- a-In-Zn-O (cation ratio In:Zn = 1:5), O atom (bonded to 1 In and 3 Zn; 2.93 Å from the defect) at an O vacancy (charge 0; the missing O was bonded to 2 In and 2 Zn; nearest metals Zn at 1.7 Å, In at 1.9 Å, In at 2.3 Å, Zn at 2.3 Å and Zn at 2.9 Å): HSE06 on r²SCAN geometries (remark: such values missed their lab check; a learned potential made the glass; it may ionize in a larger cell) ¹⁷O quadrupolar coupling constant C_Q -1.92 MHz
- a-Ga-Zn-O (cation ratio Ga:Zn = 1:1), O atom (bonded to 1 Ga and 2 Zn at 1.81 to 1.99 Å), pristine structure from quench run 6: r²SCAN with semicore states (remark: such values missed their lab check; a learned potential made the glass) ¹⁷O quadrupolar coupling constant C_Q 5.12 MHz
- amorphous InGaZnO4 with a low mass density of 5.53 g cm⁻³, O atom (of a hydroxyl; neighbours Zn at 1.96 Å (which has 5 O), Ga at 2.10 Å (5 O), Zn at 2.40 Å (5 O); H at 0.973 Å; 0.97 Å from the defect) at interstitial H (charge +1; as a hydroxyl; nearest metals Zn at 2.4 Å, Ga at 2.7 Å, Zn at 2.8 Å, Ga at 2.8 Å and Zn at 2.9 Å): r2SCAN meta-GGA (remark: such values missed their lab check; a learned potential made the glass) ¹⁷O quadrupolar coupling constant C_Q -6.65 MHz, quadrupolar asymmetry 0.78
- amorphous In2O3, O atom (bonded to 4 In; 3.24 Å from the defect) at interstitial H (charge +1; as a hydroxyl; nearest metals In at 2.7 Å, In at 2.7 Å, In at 2.7 Å, In at 3.2 Å and In at 3.8 Å): r2SCAN meta-GGA (remark: such values missed their lab check; a learned potential made the glass; the structure isn't a minimum in HSE06) ¹⁷O quadrupolar coupling constant C_Q 1.57 MHz, quadrupolar asymmetry 0.07
- amorphous In-Ga-Zn oxide (In:Ga:Zn = 1:3:2), O atom (bonded to 2 Ga and 1 Zn; 2.15 Å from the defect) at interstitial H (charge +1; as a hydroxyl; nearest metals Ga at 2.4 Å, In at 2.6 Å, Ga at 2.7 Å, Zn at 2.9 Å and Ga at 3.2 Å): HSE06 on r²SCAN geometries (remark: such values missed their lab check; a learned potential made the glass) ¹⁷O quadrupolar coupling constant C_Q 5.55 MHz
- a-In-Zn-O (cation ratio In:Zn = 1:3), O atom (bonded to 4 Zn; 3.76 Å from the defect) at an O vacancy (charge +2; the missing O was bonded to 4 Zn; nearest metals Zn at 2.2 Å, Zn at 2.4 Å, Zn at 2.5 Å, Zn at 2.8 Å and Zn at 3.5 Å): r2SCAN meta-GGA (remark: such values missed their lab check; a learned potential made the glass) ¹⁷O quadrupolar coupling constant C_Q 2.08 MHz, quadrupolar asymmetry 0.72
- amorphous indium gallium zinc oxide with an atomic ratio of In:Ga:Zn = 2:3:1, O atom (neighbours Ga at 1.91 Å (which has 4 O), Ga at 2.12 Å (4 O), In at 2.15 Å (5 O), In at 2.57 Å (6 O); 2.4 Å from the defect) at an O vacancy (charge 0; the missing O was bonded to 2 In and 2 Ga; nearest metals In at 1.9 Å, Ga at 1.9 Å, Ga at 2.4 Å, In at 2.4 Å and In at 3.6 Å): r2SCAN meta-GGA (remark: such values missed their lab check; a learned potential made the glass) ¹⁷O quadrupolar coupling constant C_Q 3.63 MHz, quadrupolar asymmetry 0.39
- amorphous indium gallium zinc oxide with an atomic ratio of In:Ga:Zn = 4:2:3, O atom (bonded to 4 In; 3.80 Å from the defect) at an O vacancy with one H 3.5 Å away (charge -1; as H on metal; the missing O was bonded to 3 In and 1 Zn; the metals nearest to the vacant site are In at 1.9 Å, In at 2.2 Å, In at 2.2 Å, In at 2.4 Å and Zn at 2.9 Å): r2SCAN meta-GGA (remark: such values missed their lab check; a learned potential made the glass; it may ionize in a larger cell; metals trap two of the electrons, and in HSE06 such forms are almost never as stable as charge +1) ¹⁷O quadrupolar coupling constant C_Q 1.76 MHz, quadrupolar asymmetry 0.36
- amorphous In-Ga-Zn oxide (In:Ga:Zn = 3:2:1), O atom (bonded to 3 In at 2.08 to 2.16 Å), defect-free, quenched sample 3: r²SCAN with semicore states (remark: such values missed their lab check; a learned potential made the glass) ¹⁷O quadrupolar coupling constant C_Q 4.92 MHz
- a-Ga-Zn-O (cation ratio Ga:Zn = 5:1), O atom (of a hydroxyl; neighbours Ga at 1.96 Å (which has 4 O), Ga at 2.04 Å (5 O); H at 0.966 Å; 0.97 Å from the defect) at interstitial H (charge -1; as a hydroxyl; nearest metals Ga at 2.5 Å, Zn at 2.5 Å, Ga at 2.6 Å, Ga at 2.7 Å and Ga at 2.9 Å): LAK on r²SCAN geometries (remark: such values missed their lab check; a learned potential made the glass; metals trap two of the electrons) ¹⁷O quadrupolar coupling constant C_Q -6.61 MHz, quadrupolar asymmetry 0.74
- a-Ga-Zn-O (cation ratio Ga:Zn = 1:2), O atom (bonded to 1 Ga and 3 Zn at 1.86 to 2.11 Å), pristine structure from quench run 5: r²SCAN with semicore states (remark: such values missed their lab check; a learned potential made the glass; the sign means little, as η is near 1) ¹⁷O quadrupolar coupling constant C_Q -2.19 MHz
- amorphous In-Ga-Zn oxide (In:Ga:Zn = 2:1:3), O atom (bonded to 2 In and 2 Ga; 3.21 Å from the defect) at an O vacancy (charge 0; the missing O was bonded to 1 In and 3 Zn; nearest metals In at 1.4 Å, Zn at 1.9 Å, Zn at 2.0 Å, Zn at 2.2 Å and Zn at 3.2 Å): r2SCAN meta-GGA (remark: such values missed their lab check; a learned potential made the glass) ¹⁷O quadrupolar coupling constant C_Q -3.50 MHz, quadrupolar asymmetry 0.70